Computed values

compound; symmetry; case; functional; remark; result
1T-SiTe2; P-3m1, #164; -; MS-PBEl; doubtful; density of states within about 0.2 eV of the Fermi level 0.423 states/eV per atom
Sr5MgO6; C2/m, #12; under biaxial strain of +3% in the (100) plane; r2SCAN+D3(BJ)-ATM; -; "energy relative to the unstrained cell 16.61 meV/atom; mean in-plane stress, positive in tension 5.417 GPa"
Zr3SeS2H3Cl3; Cm, #8; -; HSEsol; doubtful: it includes the strain energy of another functional's geometry; energy of mixing from ZrSHCl and ZrSeHCl in the R3m structure 0.143 meV/atom
Cu3InSb; P-6m2, #187; -; r2SCAN+rVV10; -; formation energy 0.1 eV per atom